According to r2SCAN+rVV10, Tl3AsS4 in Pnma has a Tl-projected ⟨ω_ph⟩ of 44 cm⁻¹, an As-projected ⟨ω_ph⟩ of 219 cm⁻¹ and a S-projected ⟨ω_ph⟩ of 204 cm⁻¹. According to DFT (r2SCAN), tin(II) oxide carbodiimide in Pccn has a Sn-projected ⟨ω_ph⟩ of 119 cm⁻¹, a C-projected ⟨ω_ph⟩ of 844 cm⁻¹, an O-projected ⟨ω_ph⟩ of 393 cm⁻¹ and a N-projected ⟨ω_ph⟩ of 547 cm⁻¹. At the DFT (r2SCAN) level, Ca1 Nb3 O8 in Cm shows a mean vibrational frequency of 349 cm⁻¹, a Debye temperature from the mean lattice vibrational frequency of 669 K, a widest phononic band gap of 70 cm⁻¹, a ZPVE of 64.9 meV atom⁻¹ and a constant-volume specific heat (Cv, 298 K) of 0.520 J/(g K). At the DFT (r2SCAN) level, aluminium tetraoxycarbide in Cmc21 shows an Al-projected ⟨ω_ph⟩ of 441 cm⁻¹, a C-projected ⟨ω_ph⟩ of 697 cm⁻¹ and an O-projected ⟨ω_ph⟩ of 509 cm⁻¹. According to r2SCAN+rVV10, Sb4 Sn1 Te7 in P-3m1 has a mean vibrational frequency of 87 cm⁻¹, a Debye temperature from the mean lattice vibrational frequency of 167 K, a widest phononic band gap of 0 cm⁻¹, a ZPVE of 16.2 meV atom⁻¹ and a constant-volume specific heat (Cv, 298 K) of 0.196 J/(g K). According to r2SCAN+rVV10, half-Heusler CePtBi has a mean vibrational frequency of 97 cm⁻¹, a Debye temperature from the mean lattice vibrational frequency of 185 K, a widest phononic band gap of 26 cm⁻¹, a ZPVE of 18.0 meV atom⁻¹ and a constant-volume specific heat (Cv, 298 K) of 0.135 J/(g K). At the DFT (r2SCAN) level, Os2 Si2 Y1 in I4/mmm shows an Y-projected ⟨ω_ph⟩ of 130 cm⁻¹, an Os-projected ⟨ω_ph⟩ of 144 cm⁻¹ and a Si-projected ⟨ω_ph⟩ of 367 cm⁻¹. According to r2SCAN+rVV10, SrCa2SnSe4 in P2/m has a Sr-projected ⟨ω_ph⟩ of 122 cm⁻¹, a Ca-projected ⟨ω_ph⟩ of 171 cm⁻¹, a Sn-projected ⟨ω_ph⟩ of 74 cm⁻¹ and a Se-projected ⟨ω_ph⟩ of 119 cm⁻¹. According to DFT (r2SCAN), Ca2 Hf1 N4 Sn1 in P2/m has a Ca-projected ⟨ω_ph⟩ of 243 cm⁻¹, a Hf-projected ⟨ω_ph⟩ of 134 cm⁻¹, a Sn-projected ⟨ω_ph⟩ of 168 cm⁻¹ and a N-projected ⟨ω_ph⟩ of 453 cm⁻¹. According to DFT (r2SCAN), Li4RuH6 in R-3c has a Li-projected ⟨ω_ph⟩ of 308 cm⁻¹, a Ru-projected ⟨ω_ph⟩ of 184 cm⁻¹ and a H-projected ⟨ω_ph⟩ of 1041 cm⁻¹. At the r2SCAN+rVV10 level, Ba2 Se4 Ti1 in P21/m shows a Ba-projected ⟨ω_ph⟩ of 79 cm⁻¹, a Ti-projected ⟨ω_ph⟩ of 293 cm⁻¹ and a Se-projected ⟨ω_ph⟩ of 123 cm⁻¹. According to r2SCAN+U, Ni3 O6 Pd1 in R3 has a Ni-projected ⟨ω_ph⟩ of 270 cm⁻¹, a Pd-projected ⟨ω_ph⟩ of 271 cm⁻¹ and an O-projected ⟨ω_ph⟩ of 477 cm⁻¹. According to r2SCAN+rVV10, As1 In1 S1 in P21/m has a mean vibrational frequency of 156 cm⁻¹, a Debye temperature from the mean lattice vibrational frequency of 299 K, a widest phononic band gap of 0 cm⁻¹, a ZPVE of 29.0 meV atom⁻¹ and a constant-volume specific heat (Cv, 298 K) of 0.319 J/(g K). At the DFT (r2SCAN) level, KSbO3-type La3Ir3O11 shows a La-projected ⟨ω_ph⟩ of 129 cm⁻¹, an Ir-projected ⟨ω_ph⟩ of 190 cm⁻¹ and an O-projected ⟨ω_ph⟩ of 430 cm⁻¹. According to DFT (r2SCAN), Al1 Co2 Zr1 in Fm-3m has a Co-projected ⟨ω_ph⟩ of 192 cm⁻¹, a Zr-projected ⟨ω_ph⟩ of 199 cm⁻¹ and an Al-projected ⟨ω_ph⟩ of 287 cm⁻¹. At the DFT (r2SCAN) level, Cu2 Ge1 Hg1 S2 Te2 in Fmm2 shows a mean vibrational frequency of 146 cm⁻¹, a Debye temperature from the mean lattice vibrational frequency of 280 K, a widest phononic band gap of 40 cm⁻¹, a ZPVE of 27.2 meV atom⁻¹ and a constant-volume specific heat (Cv, 298 K) of 0.263 J/(g K). At the DFT (r2SCAN) level, Be2 Ru1 in P63/mmc shows a Ru-projected ⟨ω_ph⟩ of 172 cm⁻¹ and a Be-projected ⟨ω_ph⟩ of 516 cm⁻¹. According to DFT (r2SCAN), Gd3 O12 Sc5 in Ia-3d has a Gd-projected ⟨ω_ph⟩ of 120 cm⁻¹, a Sc-projected ⟨ω_ph⟩ of 309 cm⁻¹ and an O-projected ⟨ω_ph⟩ of 401 cm⁻¹. According to r2SCAN+rVV10, Cs4RuO4 in C2/m has a Cs-projected ⟨ω_ph⟩ of 72 cm⁻¹, a Ru-projected ⟨ω_ph⟩ of 199 cm⁻¹ and an O-projected ⟨ω_ph⟩ of 335 cm⁻¹. According to r2SCAN+U, Ag2 Fe1 In1 O4 in P-3m1 has an Ag-projected ⟨ω_ph⟩ of 110 cm⁻¹, a Fe-projected ⟨ω_ph⟩ of 215 cm⁻¹, an In-projected ⟨ω_ph⟩ of 185 cm⁻¹ and an O-projected ⟨ω_ph⟩ of 430 cm⁻¹. At the DFT (r2SCAN) level, CuAsTe in Pnma shows a Cu-projected ⟨ω_ph⟩ of 140 cm⁻¹, an As-projected ⟨ω_ph⟩ of 154 cm⁻¹ and a Te-projected ⟨ω_ph⟩ of 118 cm⁻¹. At the DFT (r2SCAN) level, Cr1 S14 Si2 Y6 in P1 shows an Y-projected ⟨ω_ph⟩ of 136 cm⁻¹, a Cr-projected ⟨ω_ph⟩ of 177 cm⁻¹, a Si-projected ⟨ω_ph⟩ of 398 cm⁻¹ and a S-projected ⟨ω_ph⟩ of 248 cm⁻¹. According to r2SCAN+rVV10, In2SnSe in I-42d has a mean vibrational frequency of 116 cm⁻¹, a Debye temperature from the mean lattice vibrational frequency of 223 K, a widest phononic band gap of 0 cm⁻¹, a ZPVE of 21.6 meV atom⁻¹ and a constant-volume specific heat (Cv, 298 K) of 0.226 J/(g K). According to r2SCAN+rVV10, potassium tetrabromoindate in Pnna has a K-projected ⟨ω_ph⟩ of 101 cm⁻¹, an In-projected ⟨ω_ph⟩ of 133 cm⁻¹ and a Br-projected ⟨ω_ph⟩ of 94 cm⁻¹. At the r2SCAN+U level, Fe1 K2 Li3 O4 in P21/c shows a K-projected ⟨ω_ph⟩ of 136 cm⁻¹, a Li-projected ⟨ω_ph⟩ of 436 cm⁻¹, a Fe-projected ⟨ω_ph⟩ of 278 cm⁻¹ and an O-projected ⟨ω_ph⟩ of 368 cm⁻¹. According to DFT (r2SCAN), Al1 Ba2 O6 Sb1 in Fm-3m has a Ba-projected ⟨ω_ph⟩ of 133 cm⁻¹, an Al-projected ⟨ω_ph⟩ of 321 cm⁻¹, a Sb-projected ⟨ω_ph⟩ of 243 cm⁻¹ and an O-projected ⟨ω_ph⟩ of 408 cm⁻¹. According to r2SCAN+rVV10, As1 Cs2 K1 in P63/mmc has a Cs-projected ⟨ω_ph⟩ of 52 cm⁻¹, a K-projected ⟨ω_ph⟩ of 97 cm⁻¹ and an As-projected ⟨ω_ph⟩ of 84 cm⁻¹. According to r2SCAN+rVV10, Ba6Te2Se3S in C2/m has a Ba-projected ⟨ω_ph⟩ of 85 cm⁻¹, a Te-projected ⟨ω_ph⟩ of 90 cm⁻¹, a Se-projected ⟨ω_ph⟩ of 106 cm⁻¹ and a S-projected ⟨ω_ph⟩ of 151 cm⁻¹. At the DFT (r2SCAN) level, potassium hexafluoroiridate(IV) in P-3m1 shows a K-projected ⟨ω_ph⟩ of 112 cm⁻¹, an Ir-projected ⟨ω_ph⟩ of 184 cm⁻¹ and a F-projected ⟨ω_ph⟩ of 279 cm⁻¹. At the DFT (r2SCAN) level, Ag1 Ca3 S8 Y3 in R-3m shows an Ag-projected ⟨ω_ph⟩ of 24 cm⁻¹, a Ca-projected ⟨ω_ph⟩ of 176 cm⁻¹, an Y-projected ⟨ω_ph⟩ of 144 cm⁻¹ and a S-projected ⟨ω_ph⟩ of 213 cm⁻¹. According to r2SCAN+rVV10, Cs2 Na1 Sb2 Y1 in Ibam has a Cs-projected ⟨ω_ph⟩ of 49 cm⁻¹, a Na-projected ⟨ω_ph⟩ of 141 cm⁻¹, an Y-projected ⟨ω_ph⟩ of 139 cm⁻¹ and a Sb-projected ⟨ω_ph⟩ of 90 cm⁻¹. At the r2SCAN+rVV10 level, Ag1 Sc5 Se8 in F-43m shows an Ag-projected ⟨ω_ph⟩ of 89 cm⁻¹, a Sc-projected ⟨ω_ph⟩ of 202 cm⁻¹ and a Se-projected ⟨ω_ph⟩ of 140 cm⁻¹.